Computed values

HISS+SOC predicts that Sc2IrAg (space group P4/mmm) has a volume of 17.9 Å3/atom.